formula	space group	system	method	remark	result
Ca-doped m-HfO2 (space group P21/c), 3.12 cat.% Ca, with 1.56% compensating and 1.56% uncompensated vacancies on the O sites	-	0 GPa, Hf31CaO62 quasirandom supercell, single configuration	HSE06 on r2SCAN+rVV10 geometries	not checked against measurements	calculated band gap (counting any defect levels) 2.6 eV
tetragonal Mo2N	I41/amd	-	PBEsol on rescaled r2SCAN geometries	not checked against measurements	bulk ballistic conductance per area at 300 K (along [001]) 0.892 ×10¹⁵ S/m²
dissociation step O2(a) → 2 O(a) over Ru(0001) with an adlayer of 5.9 C2H5 per nm²	-	simulation cell of 1.02 nm² in the surface plane	rev-vdW-DF2	this method missed its lab check on clean surfaces' barriers; no saddle was found on the path	energy of the proposed path's top above the separately adsorbed products 3.93 eV
isolated Ar⁰–Kr⁰ atom pair	-	zero of energy at infinitely separated atoms, lowest electronic state obtained	scalar-relativistic PBE0	the same calculation in r2SCAN missed its lab check on noble gases' repulsion below 80 eV	interaction energy (1.1 Å apart) 93.58 eV; interaction energy (1.2 Å apart) 65.34 eV; interaction energy (1.3 Å apart) 47.32 eV; interaction energy (1.4 Å apart) 35.57 eV; interaction energy (1.5 Å apart) 27.04 eV; interaction energy (1.6 Å apart) 20.27 eV
Na-Ga co-doped wurtzite ZnO with 4.17% Na and 4.17% Ga on the cation sites	-	fully relaxed, single Zn44Na2Ga2O48 SQS, single domain	r2SCAN+rVV10	not checked against measurements	elastic constant C11 204 GPa; elastic constant C12 128 GPa; elastic constant C13 113 GPa; elastic constant C33 211 GPa; elastic constant C44 36 GPa
elementary step *AlCl + *H → *Al + *HCl over W(110)	-	-	harmonic transition-state theory on optB88-vdW//rev-vdW-DF2	the same calculation in rev-vdW-DF2 missed its lab check on barriers	log10 of the forward rate constant in s⁻¹ (200 °C, per site at unit coverages) -11.0; log10 of the forward rate constant in s⁻¹ (300 °C, per site at unit coverages) -6.8; log10 of the forward rate constant in s⁻¹ (400 °C, per site at unit coverages) -3.8; log10 of the backward rate constant in s⁻¹ (300 °C, per site at unit coverages) 12.1
amorphous InGaZnO4 (cooled at 270 K/ps)	-	Ga atom (bonded to 4 O at 1.80 to 1.89 Å) (the lower in coupling of 2 such), defect-free, quenched sample 8	HSE06 on r2SCAN geometries	such values missed their lab check; a learned potential made the glass	quadrupole coupling C_Q of ⁷¹Ga -21.0 MHz
amorphous In-Ga-Zn oxide (In:Ga:Zn = 1:1:2)	-	Zn atom (bonded to 4 O; 2.54 Å from the defect) at interstitial H (charge +1; as a hydroxyl; nearest metals Ga at 2.3 Å, Zn at 2.4 Å, Zn at 2.5 Å, Zn at 2.6 Å and In at 3.1 Å)	HSE06 on r2SCAN geometries	such values missed their lab check; a learned potential made the glass; the sign means little, as η is near 1	quadrupole coupling C_Q of ⁶⁷Zn -27.5 MHz
amorphous indium zinc oxide with an atomic In:Zn ratio of 1:5	-	O atom (bonded to 1 In and 2 Zn; 3.36 Å from the defect) at an O vacancy holding one H (charge +1; as H on metal; the missing O was bonded to 3 In; nearest metals In at 2.1 Å, In at 2.2 Å, In at 2.9 Å, In at 3.5 Å and Zn at 3.6 Å)	LAK on r2SCAN geometries	such values missed their lab check; a learned potential made the glass	quadrupole coupling C_Q of ¹⁷O 3.01 MHz
a-In–Ga–Zn–O with cation ratio In:Ga:Zn = 2:3:1	-	O atom (bonded to 1 In, 1 Ga and 1 Zn; to 2 In, 1 Ga and 1 Zn without the defect; 3.58 Å from the defect) at an O vacancy (charge +2; the missing O was bonded to 1 In, 1 Ga and 1 Zn; nearest metals In at 2.8 Å, Zn at 2.9 Å, Ga at 3.1 Å, In at 3.3 Å and Ga at 3.5 Å)	DFT (r2SCAN)	such values missed their lab check; a learned potential made the glass; includes a lasting rearrangement of the glass	quadrupole coupling C_Q of ¹⁷O 5.47 MHz; field-gradient asymmetry η 0.88
polar orthorhombic (Pca21) ZrO2 with Ge on 6.25% of the cation sites	-	epitaxially strained to the (111) plane of the polar phase at -2% biaxial strain, in its own lowest-energy orientation, single Zr30Ge2O64 SQS	DFT-LDA	not checked against measurements	energy relative to the polar Pca21 film -0.4 meV per formula unit
surface reaction CH3CO(a) → CH3(a) + CO(a) over Ni-terminated Ni2Si(100) (δ phase, axes b < a < c)	-	-	harmonic transition-state theory on optB88-vdW//rev-vdW-DF2	the same calculation in rev-vdW-DF2 missed its lab check on barriers	log10 of the forward rate constant in s⁻¹ (200 °C) 3.7; log10 of the forward rate constant in s⁻¹ (300 °C) 5.5; log10 of the forward rate constant in s⁻¹ (400 °C) 6.7; log10 of the backward rate constant in s⁻¹ (300 °C, per site at unit coverages) 0.7
a-In–Ga–Zn–O with cation ratio In:Ga:Zn = 4:1:1	-	In atom (with a share of the trapped electrons; neighbours O at 2.07, 2.11 and 2.16 Å; nearest metal In at 2.69 Å; 4.13 Å from the defect) at interstitial H (charge -1; as a hydroxyl; nearest metals In at 2.4 Å, In at 2.4 Å, In at 2.5 Å, In at 2.9 Å and Ga at 3.0 Å)	LAK ΔSCF on r2SCAN geometries	not checked against measurements; a learned potential made the glass; metals trap two of the electrons, and in HSE06 such forms are almost never as stable as charge +1; includes a lasting rearrangement of the glass; without the cell's charged background, about 0.2 eV higher per unit of positive charge	core-level In 3d binding-energy shift (relative to its element's mean in the defect-free film) -0.08 eV
α-cristobalite SiO2(101) slab with single (Q3) silanols at a coverage of 4.9 nm⁻²	-	Hf atom (in AlCl3HHfO2; bonded to O and 3 Cl, and to O of the surface) of the adsorbed product of the step Al-O-H* + HfCl4 → Al-O-HfCl3* + HCl (earlier: AlMe3 monomer binds at O-H and loses Me as CH4, then H2O replaces the grafted group's Me with OH, releasing CH4 (twice)), surface concentration Γ = 0.61 nm⁻²	r2SCAN on r2SCAN+rVV10 geometries	the product may have lower forms	Bader charge of Hf (ground state) 2.45 e; Bader charge of Hf (with the core hole, counting its charge) 2.52 e; adsorbate's gain of Bader electrons with the core hole (which overstates the charge transfer) 0.15
silicon dangling bond back-bonded to three oxygen atoms near the interface of SiO2 with Si(001)	-	3.1 Å into the amorphous SiO2 from interface 1, total charge 0, reaction: Si• + H2 → Si-H + H	LC-ωPBE	one path at one site in one model; the same calculation in HSE06 missed its lab check	forward barrier 0.53 eV
gas-phase ligand-exchange reaction GeCl4 + BH3 → GeHCl3 + BH2Cl	-	-	r2SCAN-D4//ωB97X-D3(BJ)	not checked against measurements	activation enthalpy at 298 K (from separated reactants, singlet path) 27.1 kJ/mol